Computed values

At the BEEF-vdW level, the Sb_Si defect in iridium platinum silicide (IrPtSi4) (Fddd) (substitution level 1/16) shows an average DOS within approximately ±0.4 eV of the Fermi level of 0.203 states/eV per atom.
At the HISS level, Ba2AgIn2 (C2/m) shows an average DOS within approximately ±0.4 eV of the Fermi level of 0.446 states/eV per atom.